optB86b-vdW gives a GaSe-type In$_{2}$SeTe homobilayer with Se-terminated inner faces and Te-terminated outer faces in AbbA BaaB stacking, In pairs in the middle of each layer (stacking order: bottom → top, anions: uppercase) (remark: not checked against measurements) a rigid-layer shear (C) mode frequency of 12.1 cm^-1 and a layer-breathing mode (LBM) frequency for rigid layers of 22.9 cm^-1.